Calculated properties

Q: What does r2SCAN+rVV10 give for the band of the Si-O stretch of O bonded to Hf and Si (mixed with the Si-O stretch of OH bonded to Si; the lower in wavenumber of 2 such; 4 modes per cell) at the reacting site after the step O-H* + (O)2Hf(C5H5)(NMe2)* → (O)3Hf(C5H5)* + HNMe2 (earlier: HfCp(NMe2)3 binds at O-H and loses NMe2 as HNMe2, then the grafted group loses NMe2 as HNMe2 to another O-H) on amorphous SiO<sub>2</sub> slab bearing 4.1 OH per square nanometer of surface (1.5 nm² cell) (remark: such values missed their lab check in r2SCAN+rVV10; one small patch, and a learned potential made the glass; the product may have lower forms)?
A: The lowest harmonic frequency in the band is 909 cm-1, the max. harmonic freq. in the band is 959 cm-1, the harmonic frequency (E ⊥ surface) is 954 cm-1 and the ω<sub>harm</sub> (E ∥ surface) is 944 cm-1.